DFT results

Q: What does PET-OMAD-S (machine-learned potential) give for tetragonal Cs<sub>4</sub>ZnCd<sub>3</sub>As<sub>4</sub> (#121)?
A: The formation enthalpy is -0.42 eV atom⁻¹.

Q: What does r2SCAN give for Pt substituting for Pd (site 2 of 5) in Pd12AuSn3 (P4/mmm) (1 in 24)?
A: The substitution energy E<sub>sub</sub> is 0.09 eV.

Q: What does HSE06+D3(BJ) give for a P<sub>Se</sub> center (next to 3 Sn) in monoclinic SnPtS<sub>3</sub>Se (#8) (sublattice concentration 1/6) (remark: doubtful: it includes the strain energy of another functional's geometry)?
A: The substitution energy E<sub>sub</sub> is 2.15 eV.

Q: What does HLE17 give for a Fe<sub>P</sub> center in orthorhombic Ag<sub>3</sub>PSe<sub>4</sub> (#31) (sublattice concentration 1/4)?
A: The cell spin magnetic moment is 3.004 μB and the largest local magnetic moment (spin contribution) is 3.136 μB.

Task: estimate the HSE12s result for orthorhombic GaAl<sub>3</sub>As<sub>3</sub>Sb (#25).
Answer: computed largest energy gap near the Fermi level 1.533 eV and computed electronic gap between occupied and empty levels 1.533 eV

Q: What does HISS+SOC give for cubic Cs<sub>3</sub>IrH<sub>6</sub> (110) (#225) (9.5 Å slab)?
A: The E<sub>vac</sub> − E<sub>CBM</sub> is 1.46 eV.

Q: What does TPSS give for La2Ru2GeSi (P4mm)?
A: The average DOS within approximately ±0.4 eV of the Fermi level is 0.687 states/eV per atom.

Q: What does r2SCAN+rVV10 give for a sheet of MnPdTe2 (R3m) (3 layers)?
A: The average nearest-neighbor distance is 2.674 Å, the distance between the outermost atomic planes is 17.84 Å and the average interlayer spacing is 6.957 Å.